Calculated properties

Formula  Case  Method  Remark  Result
a Si vacancy near the interface of SiO2 on 4H-SiC(11-20)  5.3 Å into the 4H-SiC from interface 2, at a site bonded to 4 C  HSE06  one site in one model; the defect moves or rebonds away from this site  integrated spin density in charge state +1 1 Bohr magnetons; minimum C–C distance across the vacancy (q = +1) 1.57 Å; maximum Hirshfeld spin moment on a single atom (C), charge state +1 0.49 Bohr magnetons
V_O–H complex near the a-SiO2/a-InGaZnO4 interface  depth in a-SiO2 = 1.6 Å, relative to interface 1  HSE06  one site in one model; the passivant doesn't stay bonded at the defect  integrated spin density in charge state +1 0.00 Bohr magnetons; d(H–O), shortest bond of the H atom, q = +1 0.968 Å; intrinsic atomic orbital (IAO) partial charge of H in charge state +1 0.43 e
a Si vacancy near the interface of SiO2 on Si(110)  2.9 Å into the Si from interface 1, at a site bonded to 4 Si  HSE06  one site in one model  integrated spin density in charge state -1 1 Bohr magnetons; minimum Si–Si distance across the vacancy (q = -1) 2.66 Å; maximum Hirshfeld spin moment on a single atom (Si), charge state -1 0.24 Bohr magnetons